With r2SCAN+D3(BJ), we obtain for BiSbSeTe2 (space group P21/m) a volume of 32 Å³ per atom.
Calculations on a neutral S vacancy (6-fold site) in Bi4S3Te3 (space group P-1) (30-atom cell) with PBE+D3(BJ) yield a theoretical energy gap between occupied and unoccupied states of 0.000 eV.
Calculations on 2H-tungsten ditelluride (space group P63/mmc, no. 194) with LDA (remark: doubtful) yield a hole effective mass (harmonic mean over directions) of 1.109 mₑ.
Calculations on the (10-10) face of NbTa2N3 (space group P-62m, no. 189) (8.9 Å slab) with PBE yield an average nearest-neighbor distance of 2.154 Å, a geometric slab thickness excluding atomic radii of 7.197 Å and a minimum interatomic distance of 2.045 Å.
Calculations on a neutral Cd vacancy (next to 3 S and 1 Te) in Cd3HgSTe3 (space group P3m1) (32-atom cell) with PBEsol yield an average displacement of first-nearest-neighbor atoms away from the defect site of -0.039 Å and a maximum change in position of a host atom of 0.370 Å.
With HSE06@PBE, we obtain for the (010) face of niobium(V) oxide (space group Pmmn, no. 59) (19.5 Å slab) an IP of 7.0 eV. When Nb2O5 (phase not stated) is measured, the ionisation energy is 7.79 eV.
Calculations on the Sc_Zr defect in ZrSiC2 (space group P63mc, no. 186) (25% Sc-doped, at a (0001) biaxial strain of +1% (ordered structure's axes)) with PBEsol yield a lattice parameter along the a axis of 3.319 Å, a lattice parameter c of 11.20 Å, an average distance from the dopant site to its 4 nearest neighbors of 2.173 Å and a volume change per atom of 0.201 %.
With LDA+SOC, we obtain for a 2D form of zirconium triselenide (space group P21/m, no. 11) (number of layers: 2) an IP of 5.4 eV.
Calculations on the (11-20) face of ordered CdS0.5Te0.5 (space group R3m, no. 160) (4.4 Å slab) with PET-OMAD-S (machine-learned potential) yield a surface energy of 0.2 J m-2.
Calculations on the Li_i[0] defect in GeSiN2O (space group P21, no. 4) (30-atom cell, chemical potentials of the pure elements) with r²SCAN (remark: doubtful: it includes the strain energy of another functional's geometry) yield an E_f of 0.7 eV.
With PBEsol, we obtain for Ga7AlP2As6 (space group R3) a lattice parameter along the a axis of 9.698 Å and a lattice parameter c of 11.89 Å.
Calculations on diamond-cubic germanium with LDA yield a vL (polycrystal) of 5.141 km s⁻¹, a transverse elastic wave velocity in the polycrystal of 3.156 km s⁻¹ and a Debye temperature from elastic constants of 370.9 K. Measurements on it find a longitudinal speed of sound of 5.295 km/s (cubic, 0 K), a transverse speed of sound of 3.26 km/s and a Debye temperature of 370 K (diamond structure, approximate value).